First-principles data

## Mg2HfZrSb4 (P2/m)
PET-MAD-S 1.6 (machine-learned potential) results
wavenumber of the lowest-lying optical phonon at the Brillouin zone centre (negative if imaginary): -29.06 cm-1

## Sn2CdHgSe4 (P2/m), on the lattice of Sn2CdHgS4
PBEsol results
average DOS within approximately ±0.2 eV of the Fermi level: 0.329 states/eV per atom